{"formula": "4-atom Rh cluster on the Ta(110) surface", "case": "lowest form found, unreacted with the surface", "xc": "RPBE", "remark": "the same calculation in r2SCAN+rVV10 missed its lab check", "cluster binding energy per atom vs. separated adatoms on the surface (positive = bound) [eV]": -0.09, "energy to remove one atom from the cluster as an isolated adatom [eV]": -0.07, "E_f/atom, referenced to the bulk metal [eV]": -1.08, "average binding energy per atom of the supported cluster, free-atom reference (positive = bound) [eV]": 6.07, "fragmentation energy into adsorbed clusters of 2 and 2 atoms [eV]": 0.06}
{"formula": "gaseous Al(OiPr)⁺", "case": "doublet, cation of: isopropoxoaluminium", "xc": "ωB97X-D3(BJ)", "net Hirshfeld charge on the Al atom [e]": 1.02, "q_Hirshfeld(OiPr) [e]": -0.02, "unpaired spin population on aluminum from Hirshfeld analysis": 0.94, "isopropoxide Hirshfeld spin population": 0.06}
{"formula": "freestanding (101)-oriented HfO2 thin film 8 cation layers thick, cut from the ferroelectric orthorhombic Pca2_1 phase", "case": "polar axis c, at -1.5% biaxial strain, bare, faces named by its polarization as cut", "xc": "one-shot HSE06 on r²SCAN+rVV10 orbitals and geometries", "remark": "not checked against measurements", "excess energy of the equally strained parent bulk over the zero-strain bulk monoclinic polymorph (P21/c) [meV per cation]": 94.5}
{"formula": "TiAlN2", "sg": "I41/amd, #141", "case": "Li at the Ti position (Li_Ti), an ordered alloy", "xc": "optB86b-vdW on r²SCAN geometries", "remark": "not checked against measurements", "solution energy of Li relative to bulk Li and bulk Ti [eV]": 1.04}
{"formula": "surface reaction CH2C(C)NCHC(ads) + O(ads) → CHC(C)NCHC(ads) + OH(ads) on Ni(111)", "xc": "harmonic transition-state theory on rev-vdW-DF2", "remark": "this method missed its lab check on barriers", "log10(kf/s⁻¹) at 200 °C, per site at unit coverages": 0.4, "log10(kf/s⁻¹) at 300 °C, per site at unit coverages": 2.7, "log10(kf/s⁻¹) at 400 °C, per site at unit coverages": 4.3, "common logarithm of the rate constant of the back reaction in s⁻¹ per site, at 300 °C and unit coverages": 4.9}
{"formula": "clean ruthenium (0001) surface", "case": "reaction [C2H5O]* + Hf(OtBu)4 → OtBu* + [C2H5O]Hf(OtBu)3 (Hf(OtBu)4 = tetrakis(tert-butoxo)hafnium) at a full inhibitor layer of ethanol (bound by EtOH → C2H5O* + ½ H2; 5.7 per nm²), less one molecule per cell,, 1.57 nm² cell, gas at 10 Pa", "xc": "transition-state theory on r²SCAN+rVV10", "remark": "not checked against measurements; an unconfirmed saddle; the separated products may be too high; with estimated vibrations", "log10 of the net turnover frequency in s⁻¹ at 150 °C, neglecting competing reactions": -14.0, "log10 of the net turnover frequency in s⁻¹ at 250 °C, neglecting competing reactions": -12.4, "log10 of the net turnover frequency in s⁻¹ at 350 °C, neglecting competing reactions": -11.2}
{"formula": "bond scission in cyclo[C(CH2CH3)(SiI2)CHCHCHCH]* giving (EtCp)* and SiI2* on the Ni-terminated (100) facet of δ-Ni2Si (cell edges b < a < c)", "xc": "rev-vdW-DF2", "remark": "not checked against measurements; a bond is so stretched that an adsorbate may be little more than its pieces", "surface reaction energy ΔE, each adsorbate in its own cell [eV]": -0.63}
{"formula": "an isolated pair of neutral F and Mo atoms", "case": "lowest electronic state found, relative to the separate atoms", "xc": "scalar-relativistic MP2", "remark": "not checked against measurements", "pair potential V(r) at r = 1.3 Å [eV]": 6.912, "pair potential V(r) at r = 1.4 Å [eV]": 2.213, "pair potential V(r) at r = 1.5 Å [eV]": -1.231, "pair potential V(r) at r = 1.6 Å [eV]": -3.253}
{"formula": "reaction Al(N(CH3)2)I* → AlI* + N(CH3)2* on Al-terminated θ-CuAl2(001)", "xc": "rev-vdW-DF2", "remark": "this method puts whole depositions too far uphill", "surface reaction energy ΔE, each adsorbate in its own cell [eV]": 0.59}
{"formula": "single-silanol-terminated (101) surface of α-cristobalite SiO2 with a hydroxyl density of 4.9 nm⁻²", "case": "etch step (*O)3HfF + HCl(g) → (*O)2HfClF···*OH (HCl adding across the Hf-O back bond; Hf in place of the reacting Si atom), 1.63 nm² cell", "xc": "RPBE//r²SCAN+rVV10", "remark": "not checked against measurements", "relative energy of the product (separated reactants = 0) [eV]": -0.14, "E(product) − E(separated reactants) at the best site found [eV]": -0.49}
{"formula": "Ta(NH3)Br2* dissociation into TaBr2* + NH3* on the nitrogen-terminated (10-11) surface of ε-TaN", "xc": "rev-vdW-DF2", "remark": "this method puts whole depositions too far uphill", "surface reaction energy ΔE, each adsorbate in its own cell [eV]": -0.34}
{"formula": "the reaction SiHCl* → SiH* + Cl* on MnP-type RhSi(011)", "xc": "non-spin-polarized r²SCAN+rVV10//rev-vdW-DF2", "remark": "the same calculation in rev-vdW-DF2 missed its lab check; these minima needn't be the lowest", "forward reaction barrier relative to the local minimum directly before the TS [eV]": 0.343, "reverse reaction barrier, Eb,rev, from the minimum reached by downhill relaxation from the TS to the product side [eV]": 0.475}